Simulation summary

## a-SiO2 with a surface OH coverage of 4.1 per nm², reaction OH* + triazole → C2H2N3* + H2O (triazole = 1,2,4-triazole), 1.45 nm² periodic slab model
rev-vdW-DF2//r²SCAN+rVV10 results
remark: r2SCAN+rVV10 missed its lab check on barriers; one patch of a glass that a learned potential made; the slab has a lower form
activation barrier (from the adsorbed state): 1.32 eV
transition-state energy (relative to the separated reactants): 0.15 eV

## 2×1-reconstructed clean Si(001), reaction NH3(g) → NH2* + H* (dissociative adsorption) at the two atoms of one dimer (bare Si and bare Si), 2.36 nm² simulation cell
rev-vdW-DF2//r²SCAN+rVV10 results
remark: r2SCAN+rVV10 missed its lab check on barriers
activation barrier (from the adsorbed state): 0.96 eV
transition-state energy (relative to the separated reactants): -0.52 eV
reverse barrier: 1.58 eV